Simulation summary

We ran r2SCAN+rVV10 on the cubic trivanadium silicide (100)/hexagonal magnesium(101̄0) interface, coincidence cell 4 and found that its work of separation is 2.36 J/m², its shortest distance across is 2.54 Å and its contact potential is 0.647 eV. When I4/mmm Bi2O2Se(103) on P-4m2 Ga2AsP(100) [zincblende (110)] is calculated with r2SCAN+rVV10, the work of separation is 0.816 J/m², the shortest distance across is 1.65 Å and the interface dipole is -0.711 eV. When P63/mmc InSe(0001) on I4/mmm Dy2O2Te(102) is calculated with r2SCAN+rVV10, the work of separation is 0.382 J/m², the shortest distance across is 3.27 Å and the interface dipole is 0.468 eV. When the hexagonal indium nitride (101̄0)/rhombohedral calcium hexafluoroplatinate (011̄2) interface is calculated with r2SCAN+rVV10, the work of separation is 1.00 J/m², the shortest distance across is 2.20 Å and the interface dipole is -0.442 eV. When the D03 LaMg₃(110)/chalcopyrite silver indium telluride (110) interface is calculated with r2SCAN+rVV10 (remark: this method failed a lab check: work of separation), the work of separation is 1.44 J/m². When nickel(111) on a hafnium oxide (001) (baddeleyite type) substrate is calculated with r2SCAN+rVV10 (remark: this method failed a lab check: a work of adhesion's change between two substrates), the work of separation is 1.63 J/m², the work of adhesion (at most twice the metal's surface energy) is 1.63 J/m² and the contact angle is 110 degrees. We ran r2SCAN+rVV10 on I4/mmm Hf3Te2(001) on Fm-3m Cu(111), fit 4 and found that its work of separation is 0.903 J/m², its shortest distance across is 2.59 Å and its contact potential is -0.867 eV. We ran r2SCAN+rVV10 on the tetragonal copper aluminum diselenide (110)/cubic rubidium selenide (110) interface and found that its work of separation is 0.789 J/m², its shortest distance across is 2.33 Å and its interface dipole is 2.32 eV.